Calculated properties

Crystal	System	Method	Remark	Mean angle subtended at a shared anion by adjacent octahedral cations [degrees]	Largest departure of a unit-cell angle from 90° [degrees]
Cd-doped CaTiO3 perovskite (1 Cd replacing Ca per 8 f.u.)	zero-stress geometry, space group Pm, pseudocubic axes labelled so that a ≤ b ≤ c	GGA-PBEsol	not checked against measurements; the perovskite cell's tilts and polarity may come from its cation order	152.9	1.1
8-formula-unit CaTiO3 perovskite supercell with 4 Bi substituted for Ca and 4 Sc for Ti	disorder modeled by one SQS, zero external stress, Cc space group, a ≤ b ≤ c in pseudocubic notation	r2SCAN+rVV10	not checked against measurements; the perovskite cell's tilts and polarity may come from its cation order	151.8	0.5